First-principles data

Calculations on ZrMoN2 (P-3m1) (-3% biaxial strain in the (0001) plane) with PBEsol yield a density of states within about 0.2 eV of the Fermi level of 0.275 states/eV per atom.

Calculations on Ge1 Si1 Zr1 (C2/c) (-3.6% uniaxial deformation along [001], cell otherwise fixed) with PBE yield a density of states within about 0.2 eV of the Fermi level of 0.307 states/eV per atom.